First-principles data

Formula; Symmetry; System; Method; Remark; Result
a-InGaZnO4 (low density, 4.75 g/cc); -; O atom (neighbours Ga at 1.82 Å (which has 4 O), In at 2.08 Å (5 O), In at 2.18 Å (5 O)), pristine structure from quench run 1, 1 eV line broadening, absolute energy scale set by the measured peak of ZnO; r2SCAN with a full core hole; "such values missed their lab check; a learned potential made the glass"; peak energy of the O K-edge absorption (5th of 5 peaks) 542.6 eV
zinc-blende SiGe; -; missing Ge atom (v_Ge), an ordered alloy, charge -3, spin 1/2, about C2v symmetry, nucleus: Si with 3 Ge at 2.44 to 2.46 Å, 3.1 Å from the atom with the most spin, mean of 2 alike; r2SCAN on HSE06 geometries; "a lower, rearranged state exists; the state is in doubt; rough, as it's sensitive to the k-mesh; the isotropic part lacks core polarization"; "isotropic ²⁹Si hyperfine coupling a 27.8 MHz; axial ²⁹Si hyperfine coupling b (A∥ = a + 2b) 0.14 MHz"
gas-phase dissociation MoCpMe2 → MoMe2 + Cp; -; -; r2SCAN-D4//ωB97X-D3(BJ); "not checked against measurements; a ground state's spin is unsure"; bond dissociation energy at 0 K 3.01 eV
reaction H2O* → OH* + H* on Si-terminated CoSi2(111) precovered with 5.4 SiCl per nm²; -; 1.12 nm² of surface per periodic cell; RPBE//rev-vdW-DF2; -; "activation barrier from the adsorbed reactant 0.47 eV; reverse activation barrier from the separately adsorbed products 0.87 eV; energy of the transition state less that on the clean surface, both relative to the gas -0.01 eV"
clean Ru(0001) surface; -; "surface Ru atom (bonded to 9 Ru, and to Ga of the adsorbate; level with the adsorbate-free surface's top heavy atom; one of 3 alike) beside reacted GaCl3 (split into ClGa (on Ru) and 2 × Cl (on Ru)), 0.99 nm⁻² coverage"; PBEsol ΔSCF on r2SCAN+rVV10 geometries; "its lab check passed, but had no case like this; other products may be lower"; "core-level Ru 3d5/2 binding energy (from the Fermi level, calibrated to one measured line) 279.62 eV; core-level Ru 3d5/2 binding-energy shift (relative to the substrate's own line) -0.37 eV"
amorphous SiO2 with 4.1 OH per nm²; -; reaction O-H* + HfCp(NMe2)3 → O-Hf(C5H5)(NMe2)2* + HNMe2 (HfCp(NMe2)3 = (cyclopentadienyl)tris(dimethylamido)hafnium), 1.45 nm² cell; r2SCAN+rVV10; "this method missed its lab check on barriers; one patch of a glass that a learned potential made; the slab has a lower form"; "transition-state energy (relative to the separated reactants) -1.59 eV; largest barrier from a minimum on the path itself 0.21 eV"
Si(100)-2×1 saturated with one OH and one H per dimer (OH groups aligned on one side of the row); -; "band of the wag of CH2 bonded to C and N (mixed with the umbrella of CH3 bonded to C; 3 modes per cell) at the reacting site after the step O-H* + Hf(NEtMe)4 → O-Hf(NEtMe)3* + HNEtMe, cell covering 1.2 square nanometres"; r2SCAN+rVV10; "not checked against measurements; this method's intensities are noisy on Si and Ge, and weak ones by twofold or more; the product may have lower forms"; infrared intensity (per cell, field normal to the surface) 4.8 km/mol
LuSi (lutetium silicide); Cmcm; Lu antisite on the Si site (Lu_Si); PBEsol + dilute-defect thermodynamics; not checked against measurements; "effective (Arrhenius) formation energy at 300 °C (stoichiometric crystal) 4.56 eV; effective (Arrhenius) formation energy at 300 °C (0.2 at.% excess Lu) 0.01 eV; effective (Arrhenius) formation energy at 300 °C (0.2 at.% excess Si) 7.10 eV"
the aqueous cleavage of the Si-O bond of SiF3-OB(OH)2 (a cluster model of borosilicate glass) by HF; -; 3 further explicit waters, etchant at 1 mol/L, associative path; ωB97M-V/SMD//B3LYP-D4; this method missed its lab check; "Gibbs energy of the reactant complex relative to the separated reactants (25 °C) 26.4 kJ/mol; Gibbs energy of the first transition state relative to the separated reactants (Si-F forms and H transfer, 25 °C) 29.7 kJ/mol; Gibbs energy of the first intermediate relative to the separated reactants (adduct, 25 °C) -6.8 kJ/mol; Gibbs energy of the second transition state relative to the separated reactants (Si-O forms and H transfer, 25 °C) 19.1 kJ/mol; Gibbs energy of the second intermediate relative to the separated reactants (adduct, 25 °C) -0.8 kJ/mol; Gibbs energy of the third intermediate relative to the separated reactants (adduct, 25 °C) -11.7 kJ/mol"
O-O bond scission in adsorbed O2 to give 2 O* on Ir(211); -; -; rev-vdW-DF2; it probably has a faster way to split; "O-O distance in the transition state (breaking bond) 1.54 Å; magnitude of the transition state's imaginary frequency (rigid slab) 365 cm-1; net Bader charge on the adsorbate in the transition state -0.78 e; zero-point correction to the forward barrier -0.03 eV"
In-Ga-Zn oxide (amorphous, 3:1:1 metal atomic ratio); -; "O atom (bonded to 2 In and 2 Zn; 3.27 Å from the defect) at interstitial H (charge +1; as a hydroxyl; nearest metals Ga at 2.4 Å, Zn at 2.7 Å, Zn at 2.8 Å, Zn at 2.9 Å and Ga at 3.0 Å)"; r²SCAN; "such values missed their lab check; a learned potential made the glass"; "quadrupole coupling C_Q of ¹⁷O -2.17 MHz; field-gradient asymmetry η 0.79"
the aqueous cleavage of the Si-Si bond of Si(SiH3)2(OH)-SiH3 (a cluster model of silicon) by HF2⁻; -; 3 further explicit waters, etchant at 1 mol/L, associative path; ωB97M-V/SMD//B3LYP-D4; "this method missed its lab check; rough, as its top isn't a saddle"; "gas-phase electronic part of the Gibbs energy barrier at 25 °C -46.1 kJ/mol; continuum solvation part of the Gibbs energy barrier at 25 °C 60.8 kJ/mol; zero-point part of the Gibbs energy barrier at 25 °C 5.6 kJ/mol; thermal enthalpy part of the Gibbs energy barrier at 25 °C -0.6 kJ/mol; entropic (-TΔS) part of the Gibbs energy barrier at 25 °C 54.7 kJ/mol"
B-doped wurtzite AlN with B on 4.17% of cation sites; -; (0001) layer under equibiaxial strain of +3%, one Al46B2N48 special quasi-random cell, domain-wall-free polarity inversion through the h-BN-like layered structure; HSE06 on r2SCAN+rVV10 geometries; -; calculated band gap (at the transition state) 4.56 eV
reaction SiH3SiH2SiH2* → SiH2SiH2* + SiH3* on Si/Ti-terminated C54-TiSi2(131) (axes a < b < c); -; -; rev-vdW-DF2; "this method missed its lab check; a bond is so stretched that an adsorbate may be little more than its pieces; the path may not begin at the reactant's pose"; activation barrier from the adsorbed reactant 0.52 eV
hydroxylated monoclinic ZrO2(-111) surface (4.5 bridging OH/nm²); -; "B atom (in B2H6; bonded to 4 H, and to Zr of the surface) of reacted B2H6 (rearranged), 0.75 nm⁻² coverage"; PBEsol ΔSCF on r2SCAN+rVV10 geometries; "not checked against measurements; other products may be lower"; core-level B 1s binding-energy shift (relative to B bonded to 4 H and B in gaseous B2H6) -3.43 eV
polar orthorhombic ZrO2 (space group Pca2_1) with 12.5% of the cations replaced by La and 6.25% of the anions replaced by F; -; stress-free, Zr28La4O60F4 SQS supercell, one configuration; r2SCAN+rVV10; -; "effective coordination number of La 7.1; mean bond length of La 2.410 Å; effective coordination number of Zr 6.6; mean bond length of Zr 2.146 Å; effective coordination number of O 3.2; mean bond length of O 2.155 Å"
isolated neutral He–Ta atom pair; -; state: lowest found, energy reference: free atoms; scalar-relativistic Hartree-Fock; "not checked against measurements; lacks spin-orbit coupling, which matters here"; interaction energy (3.25 Å apart) 0.083 eV
clean W(110) surface; -; "surface W atom (bonded to H and 10 W; level with the adsorbate-free surface's top heavy atom; one of 6 alike) beside reacted AsH3 (split into As (on W) and 3 × H (on W)), 0.88 nm⁻² coverage"; r2SCAN on r2SCAN+rVV10 geometries; other products may be lower; "Bader charge of W (ground state) 0.12 e; Bader charge of W (with the core hole, counting its charge) -0.47 e; range of the initial-state W 4f7/2 shifts over the like atoms (highest less lowest) 0.12 eV"
amorphous In-Ga-Zn oxide (In:Ga:Zn = 1:2:1); -; O atom (neighbours Ga at 1.86 Å (which has 5 O), In at 2.08 Å (5 O), In at 2.08 Å (5 O)), defect-free, quenched sample 2; r²SCAN; "not checked against measurements; a learned potential made the glass"; initial-state O 1s binding-energy shift (relative to its element's mean in the defect-free film) -0.28 eV
SiBr3 adspecies on the Si termination of NbSi2(10-12); -; -; rev-vdW-DF2; some starts fell apart, so it may be short-lived; "net Bader charge on the adsorbate -0.52 e; work function change on adsorption (one adsorbate per 1.53 nm²) 0.22 eV; highest harmonic wavenumber of the adsorbate 390 cm-1"
gas-phase reaction e + TeCl4 → TeCl3 + Cl⁺ + 2e; -; -; B2GP-PLYP-D3(BJ)//ωB97X-D3(BJ); not checked against measurements; thermochemical threshold energy at 0 K 15.32 eV
free-standing (011) slab of polar orthorhombic (Pca21) HfO2 with 6 cation layers; -; polar axis ∥ c, H2O adsorbed on both sides (3 per side per 37 Å² cell), the positive side losing 1 H⁺ per cell to the negative side; LDA on r2SCAN+rVV10 geometries; "not checked against measurements; some molecules are loosely bound and turn easily; sensitive to the arrangement of H"; vacuum level at the polarization's positive face minus that at its negative face -0.31 eV
amorphous ternary oxide containing indium and zinc in a mole ratio of 5 to 1; -; "Zn atom (bonded to 4 O; 2.68 Å from the defect) at an O vacancy (charge +2; the missing O was bonded to 1 In and 2 Zn; nearest metals In at 2.4 Å, Zn at 2.4 Å, Zn at 2.7 Å, In at 3.6 Å and In at 3.7 Å)"; LAK on r2SCAN geometries; "such values missed their lab check; a learned potential made the glass"; quadrupole coupling C_Q of ⁶⁷Zn -23.9 MHz
loss of one H atom from adsorbed CH3CH(CH)OH to the Rh(111) surface, leaving CH3C(CH)OH* and H*; -; -; harmonic transition-state theory on r2SCAN+rVV10//rev-vdW-DF2; "the same calculation in rev-vdW-DF2 missed its lab check on barriers; the slab's lower magnetic state isn't used"; "log10 of the forward rate constant in s⁻¹ (200 °C) 9.4; log10 of the forward rate constant in s⁻¹ (300 °C) 10.1; log10 of the forward rate constant in s⁻¹ (400 °C) 10.6; log10 of the backward rate constant in s⁻¹ (300 °C, per site at unit coverages) 5.3"